TaN [P-6m2], cleavage through a sheet of Mo on Ta sites in the (10-10) plane, WC-type structure, 2.95 Mo per nm² or 1 per 4 primitive cells of the plane, neutral cell, cut between atomic planes 1.70 Å apart, with N outermost on one side and Ta on the other by r2SCAN (remark: not checked against measurements; r2SCAN probably overstates the clean faces' magnetism; the clean faces are a reconstruction, which may need heat to form) -> change in relaxed work of separation per Mo atom (bulk-to-surface segregation energy, negative if embrittling) -0.02 eV, relaxed (W_sep − W_sep,pure)/W_sep,pure -0.2 %, relaxed W_sep (total for the two surfaces) 4.16 J/m2